Simulation summary

3C-carborundum in F-43m, cobalt-on-silicon substitution, 3C polytype, charge 0, spin 1/2, about Cs symmetry, nucleus: Si with 4 C at 1.86 to 1.89 Å, 3.13 Å from the atom with the most spin by r2SCAN on HSE06 geometries (remark: the isotropic part lacks core polarization) -> isotropic HFCC of ²⁹Si -17.4 MHz, anisotropic ²⁹Si hyperfine constant b (A∥ = a + 2b) -1.74 MHz
alpha-quartz silicon(IV) oxide, complex formed by a sulfur-on-oxygen substitution and a nitrogen-on-oxygen substitution, charge 0, spin 1/2, about C1 symmetry, nucleus: Si with 3 O at 1.60 to 1.61 Å and 1 S at 2.09 Å, 4.33 Å from the atom with the most spin by DD-PBE0 on HSE06 geometries (remark: the isotropic part lacks core polarization) -> isotropic HFCC of ²⁹Si -5.26 MHz, anisotropic ²⁹Si hyperfine constant b (A∥ = a + 2b) -1.18 MHz
zinc-blende SiGe in F-43m, P on Ge's site next to Sb on Si's site, an ordered alloy, charge +1, spin 1/2, about C3v symmetry, nucleus: Si with 4 Ge at 2.38 to 2.40 Å, 6.44 Å from the atom with the most spin, mean of 3 alike by HSE06 (remark: rough, as it's sensitive to the k-mesh; the isotropic part lacks core polarization) -> isotropic HFCC of ²⁹Si -16.5 MHz, anisotropic ²⁹Si hyperfine constant b (A∥ = a + 2b) -1.22 MHz
diamond cubic Si in Fd-3m, W on Si's site, charge -1, spin 1/2, about D2d symmetry, nucleus: Si with 4 Si at 2.35 to 2.36 Å, 3.87 Å from the atom with the most spin, mean of 4 alike by HSE06 (remark: the isotropic part lacks core polarization) -> isotropic HFCC of ²⁹Si -41.3 MHz, anisotropic ²⁹Si hyperfine constant b (A∥ = a + 2b) -2.15 MHz
hafnon (hafnium(IV) silicate), complex formed by a fluorine-on-oxygen substitution and an aluminum-on-silicon substitution, charge -1, spin 1/2, about Cs symmetry, nucleus: Si with 4 O at 1.60 to 1.63 Å, 3.6 Å from the atom with the most spin by HSE06 (remark: this charge is never the stable one; the isotropic part lacks core polarization) -> isotropic HFCC of ²⁹Si -0.57 MHz, anisotropic ²⁹Si hyperfine constant b (A∥ = a + 2b) -1.09 MHz
β-trisilicon tetranitride, selenium-on-nitrogen substitution, charge -2, spin 1/2, on the N site with 3 Si at a mean 1.74 Å, about C1 symmetry, nucleus: Si with 3 N at 1.78 to 1.85 Å and 1 Si at 2.45 Å, 3.03 Å from the atom with the most spin by PBEsol on HSE06 geometries (remark: this charge is never the stable one; the isotropic part lacks core polarization) -> isotropic HFCC of ²⁹Si -6.47 MHz, anisotropic ²⁹Si hyperfine constant b (A∥ = a + 2b) -8.02 MHz
sinoite (disilicon dinitride oxide), vanadium-on-silicon substitution, charge -2, spin 3/2, about C1 symmetry, nucleus: Si with 1 O at 1.63 Å and 3 N at 1.63 to 1.75 Å, 3.06 Å from the atom with the most spin by DD-PBE0 on HSE06 geometries (remark: the isotropic part lacks core polarization) -> isotropic HFCC of ²⁹Si -8.34 MHz, anisotropic ²⁹Si hyperfine constant b (A∥ = a + 2b) 0.47 MHz
h-boron nitride in P6_3/mmc, complex formed by a silicon-on-boron substitution and a carbon-on-nitrogen substitution, at the measured lattice, charge +1, spin 1/2, about Cs symmetry, nucleus: Si with 3 N at 1.67 to 1.94 Å and 1 C at 1.74 Å, part of the defect, 1.74 Å from the atom with the most spin by HSE06 (remark: the isotropic part lacks core polarization) -> isotropic HFCC of ²⁹Si 38.0 MHz, anisotropic ²⁹Si hyperfine constant b (A∥ = a + 2b) -4.28 MHz